Computed values

DFT (PBEsol) run on KRbAsOF5 (space group Imm2) finished: formation energy = -2.38 eV/atom
TM run on CsRb2Ag3AsP (space group R3m) finished: formation energy = -0.32 eV/atom
DFT (PBEsol) run on Hf2TaGe6 (space group C222) finished: formation energy = -0.47 eV/atom
rMS-RPBEl run on orthorhombic As2CsNaPt (space group Cmcm, orthorhombic) (remark: doubtful: it includes the strain energy of another functional's geometry) finished: formation energy = -0.49 eV/atom